[HSE06] tetragonal rutile tin dioxide, oxygen vacancy paired with a gallium substitutional on tin, charge +2, spin 1/2, about Cs symmetry, nucleus: Sn with 6 O at 2.05 to 2.11 Å, 4.7 Å from the atom with the most spin, mean of 2 alike (remark: the isotropic part lacks core polarization): smallest-magnitude principal value of the ¹¹⁹Sn hyperfine tensor = 16.9 MHz, intermediate-magnitude principal value of the ¹¹⁹Sn hyperfine tensor = 21.1 MHz, largest-magnitude ¹¹⁹Sn A-tensor principal component = 21.2 MHz